1. slab model of the orthorhombic Pca21 ZrO2 (011) surface (free-standing, 4 cation layers), polar c axis, 38 Å² surface cell with 3 H2O adsorbed per face and 1 H⁺ moved from the P+ face to the P− face: PBEsol on r2SCAN+rVV10 geometries (remark: not checked against measurements; some molecules are loosely bound and turn easily; sensitive to the arrangement of H) E_vac at the face with positive polarisation charge referenced to E_vac at the face with negative polarisation charge -0.75 eV
2. slab model of the orthorhombic Pca21 Hf0.5Zr0.5O2 (111) surface (free-standing, 3 cation layers), polar axis [001], Hf planes alternating with Zr planes, O → 2 F substitution at a coverage of 4 per 45 Å² on each surface: r2SCAN+rVV10 (remark: not checked against measurements; it may have no barrier to the lower form; only metastable) E_vac at the face with positive polarisation charge referenced to E_vac at the face with negative polarisation charge -0.68 eV, ΔIP vs. bare film (bulk VBM reference, mean of both surfaces) 2.24 eV
3. slab model of the orthorhombic Pca21 HfO2 (001) surface (free-standing, 6 cation layers), c as the polar axis, each termination takes up 4 H2O per cell of area 26 Å², terminations named for their as-cleaved polarity: PBEsol on r2SCAN+rVV10 geometries (remark: not checked against measurements; the film left that phase as it relaxed, and what it became depends on the search; some molecules are loosely bound and turn easily; sensitive to the arrangement of H) E_vac at the face with positive polarisation charge referenced to E_vac at the face with negative polarisation charge -1.55 eV